Simulation summary

transition-state theory on r²SCAN+rVV10 gives MoO2Cl2 adsorbed on a full inhibitor layer of butanethiol (bound by BuSH + OH* → C4H9S* + H2O; 3.8 per nm²) on (-111) facet of monoclinic HfO2 bearing 2.3 terminal and 2.3 bridging hydroxyl (OH) groups per square nanometer (in-plane cell area 1.31 nm², pressure of the gas 10 Pa) (remark: not checked against measurements; with estimated vibrations) a log₁₀ of the equilibrium fractional surface coverage of the undissociated molecule at 400 °C, reactions excluded of -4.9.